Computed values

Crystal; Symmetry; Method; Shortest center-to-vertex distance in the Mg coordination polyhedron [Å]; Distance from magnesium to the furthest atom in its first coordination sphere [Å]
MgPbSn2Se4; P2/m; r²SCAN; 2.844; 2.868
MgPb3S4; C2/m; HSE; 2.640; 2.729
Mg2Zn4Se5Te; Cm; HSE; 2.545; 2.726